With r2SCAN meta-GGA, we obtain for Sc2HfPt3 in Immm (remark: metallic, and in good metals electrons carry most of the heat) a Pugh's ratio B/G of 3.06, a longitudinal wave speed c_L of 4.17 km/s, a transverse speed of sound of 1.99 km/s, a v_m of 2.24 km/s, a θ_D of 251 K and a lower limit of lattice thermal conductivity of 0.65 W/m·K.
Calculations on CaTi3O(PO4)3 in P21/m with r2SCAN+U yield an electric field gradient (EFG) V_zz at calcium nuclei of -1.77 ×10²¹ V/m², a η of the EFG at Ca of 0.81, a Ca quadrupolar coupling constant C_Q (absolute value) of 1.75 MHz and a highest ν_NQR(Ca) of 0.348 MHz.